crystal & space group & case & theory & remark & result \\
\hline
PbGeO$_4$ & I4$_1$md & - & DFT (PBEsol) & without LO-TO splitting & highest optical phonon frequency at Γ 729 cm-1 \\
ordered BeCd$_{0.5}$Zn$_{1.5}$Se$_3$ & P3m1 & - & DFT (PBEsol) & - & bulk elastic modulus 65 GPa \\
ordered AlAs$_{0.5}$P$_{0.25}$Sb$_{0.25}$ & I-4 & on the lattice of Ga4As2PSb & HISS+SOC & - & calculated energy gap 1.8 eV \\
Tl$_3$BiSe$_3$ & R3m & - & PET-OMAD-S (machine-learned potential) & - & average volume per atom 29 A^3/atom \\
InGaAlN$_3$ & P3m1 & -3% biaxial strain in the (11-20) plane, other dimensions held & PET-OMat-S (machine-learned potential) & - & total energy per atom referenced to zero strain 29.50 meV atom⁻¹; mean in-plane stress σ$_∥$ (positive = tensile) -13.08 GPa \\
LiCu$_3$ & Pm-3m & +2.4% shear strain between [110] and [001] & vdW-DF2 & - & min. optical phonon freq. at Γ (imag. as negative) 129.4 cm-1 \\
MgTiIrAl & F-43m & +1.6% biaxial strain in the (001) plane & WC & - & calculated energy gap 0.8 eV \\
Y$_3$RhAl$_3$Ge$_2$ & P-62m & - & DFT (PBEsol) & - & min. optical phonon freq. at Γ (imag. as negative) 133.4 cm-1; e-ph resistivity at 300 K (I ∥ ab) 40.25 μΩ-cm; phonon-limited resistivity along the c axis at 300 K 34.17 μΩ-cm; electron-phonon interaction constant lambda 0.245; mean free path l$_e$ of conduction electrons at 300 K 9.299 nm \\
SrNiF6 & R-3m & -3% biaxial strain in the (11-20) plane & DFT (PBEsol) & - & total energy per atom referenced to zero strain 8.745 meV atom⁻¹; mean in-plane stress σ$_∥$ (positive = tensile) -4.215 GPa \\
HfRuI2Br4 & C2/m & - & PET-MAD-S 1.6+D3(BJ) (machine-learned potential) & - & ΔH$_f$ -1.2 eV per atom \\
TaNbV$_3$ & Cm & at 12 GPa & DFT (PBEsol) & without LO-TO splitting & highest optical phonon frequency at Γ 253 cm-1 \\
W$_2$Nb & Cmmm & - & HSE06 hybrid DFT & - & average volume per atom 16 A^3/atom \\